DFT results

crystal  system  functional  theoretical energy gap [eV]
Hf2ZnN  (11-20) thin film, slab thickness of about 10 Å, indexed in the ordered cell, Zn atoms nearest the surface replaced with Cd  HSE06 hybrid DFT  0.00